First-principles data

[transition-state theory on rev-vdW-DF2//r2SCAN+rVV10] β-Si3N4(0001) surface with 6.0 NH2/nm² and 6.0 NH/nm², reaction N-Ta(NH2)(NMe2)3* + NH3 → N-Ta(NH2)2(NMe2)2* + HNMe2 (co-reactant's ligand exchange; following N-H* + Ta(NMe2)5 → N-Ta(NMe2)4* + HNMe2 and then N-Ta(NMe2)4* + NH3 → N-Ta(NH2)(NMe2)3* + HNMe2; the grafted Ta is bonded to one NH of the surface), 1.50 nm² surface cell (remark: r2SCAN+rVV10 missed its lab check on barriers): log10 of the rate constant (s⁻¹) for reaction from the adsorbed state at 300 °C = 7.1, log10 of the rate constant (s⁻¹) for reaction from the adsorbed state at 400 °C = 8.0
[transition-state theory on r2SCAN+rVV10] α-cristobalite SiO2(101) with 4.9 Q3 silanols (single Si-OH) per nm², reaction O-Ta(NMe2)4* + O3 → O-Ta(NMe2)3(NMeCH2-OOOH)* (oxidant's insertion; following O-H* + Ta(NMe2)5 → O-Ta(NMe2)4* + HNMe2; the grafted Ta is bonded to one O of the surface), surface cell area 1.63 nm² (remark: not checked against measurements; a higher saddle may lie on the way; a spin crossing wasn't calculated; an electron probably moves on adsorption; one determinant describes ozone poorly; the surface has already gained unpaired spins): log10 of the rate constant in s⁻¹ from the adsorbed state at 100 °C = 3.9, log10 of the rate constant in s⁻¹ from the adsorbed state at 200 °C = 5.6, log10 of the rate constant in s⁻¹ from the adsorbed state at 300 °C = 6.7, log10 of the rate constant in s⁻¹ from the adsorbed state at 400 °C = 7.4